Simulation summary

Ba2MgS2Br2 (space group I4/mmm) by PET-OMat-S (machine-learned potential) -> shear modulus (Hill average) 17.36 GPa, Young's modulus (Hill average) 44.64 GPa, elastic constant C11 67.86 GPa, elastic constant C12 22.98 GPa, elastic constant C13 18.82 GPa, elastic constant C33 57.25 GPa